Computed values

At the HSE06 level, VTiO4(010) [P21/m, No. 11] (9.2 Å slab) shows a mean nearest-neighbour (NN) spacing of 1.758 Å, an extent of the slab's atomic coordinates along the surface normal of 7.890 Å and a min. internuclear distance of 1.667 Å. At the PBEsol level, Fe5Sb4(110) [I4/m, No. 87] (19.6 Å slab) shows a mean nearest-neighbour (NN) spacing of 2.487 Å, an extent of the slab's atomic coordinates along the surface normal of 17.92 Å and a min. internuclear distance of 2.376 Å. According to r²SCAN, NiSrGe2(100) [Cmmm, No. 65] (4.1 Å slab) has a mean nearest-neighbour (NN) spacing of 2.544 Å, an extent of the slab's atomic coordinates along the surface normal of 2.659 Å and a min. internuclear distance of 2.277 Å. At the r²SCAN level, the (010) surface of Tl2Cu2HfS4 [C2/m] (7.4 Å film) shows a mean nearest-neighbour (NN) spacing of 2.447 Å, an extent of the slab's atomic coordinates along the surface normal of 6.534 Å and a min. internuclear distance of 2.230 Å. At the r²SCAN level, the (10-10) surface of Al5Si [P-62m] (12.7 Å film) shows a mean nearest-neighbour (NN) spacing of 2.740 Å, an extent of the slab's atomic coordinates along the surface normal of 11.15 Å and a min. internuclear distance of 2.706 Å. According to r²SCAN, Ag2Pt3(001) [I4/mmm, No. 139] (10.1 Å slab) has a mean nearest-neighbour (NN) spacing of 2.789 Å, an extent of the slab's atomic coordinates along the surface normal of 8.036 Å and a min. internuclear distance of 2.787 Å. According to r²SCAN, AlAg4(110) [I4/m, No. 87] (9.0 Å slab) has a mean nearest-neighbour (NN) spacing of 2.746 Å, an extent of the slab's atomic coordinates along the surface normal of 7.806 Å and a min. internuclear distance of 2.700 Å. According to PBEsol, a slab model of the (10-10) surface of SnPt2Y (thickness ≈ 12 Å, Au substituted for the outermost Pt) has a mean nearest-neighbour (NN) spacing of 2.762 Å, a geometric thickness (center to center of the outermost atoms) of 10.45 Å and a distance from a substituted site to the nearest host atom in the film of 2.775 Å. According to r²SCAN, rutile germanium dioxide(100) (8.9 Å slab) has a mean nearest-neighbour (NN) spacing of 1.848 Å, an extent of the slab's atomic coordinates along the surface normal of 8.556 Å and a min. internuclear distance of 1.815 Å. At the HSE06 level, the (001) surface of Cd2CuP2O8 [P-1] (13.0 Å film) shows a mean nearest-neighbour (NN) spacing of 1.666 Å, an extent of the slab's atomic coordinates along the surface normal of 11.07 Å and a min. internuclear distance of 1.519 Å. According to HSE06, SnPbMgSe3(11-20) [P3m1, No. 156] (6.2 Å slab) has a mean nearest-neighbour (NN) spacing of 2.645 Å, an extent of the slab's atomic coordinates along the surface normal of 4.411 Å and a min. internuclear distance of 2.483 Å. At the r²SCAN+rVV10 level, a freestanding sheet of Nb2SnPtS8 [Pm, No. 6] (1 monolayer) shows a mean nearest-neighbour (NN) spacing of 2.440 Å, a geometric thickness (center to center of the outermost atoms) of 3.173 Å, an a of 3.500 Å and a b lattice parameter of 12.25 Å. At the r²SCAN level, Sc3SiTe2(010) [C2/m, No. 12] (18.0 Å slab) shows a mean nearest-neighbour (NN) spacing of 2.755 Å, an extent of the slab's atomic coordinates along the surface normal of 16.49 Å and a min. internuclear distance of 2.665 Å. At the HSE06 level, the (010) surface of KAuCdS2 [P2/c] (5.3 Å film) shows a mean nearest-neighbour (NN) spacing of 2.545 Å, an extent of the slab's atomic coordinates along the surface normal of 4.524 Å and a min. internuclear distance of 2.336 Å. At the PBEsol level, the (110) surface of CrIrGa2 [Fm-3m] (8.5 Å film) shows a mean nearest-neighbour (NN) spacing of 2.566 Å, an extent of the slab's atomic coordinates along the surface normal of 6.829 Å and a min. internuclear distance of 2.519 Å. At the HSE06 level, VCsCl6(110) [F-43m, No. 216] (7.1 Å slab) shows a mean nearest-neighbour (NN) spacing of 2.401 Å, an extent of the slab's atomic coordinates along the surface normal of 7.110 Å and a min. internuclear distance of 2.206 Å.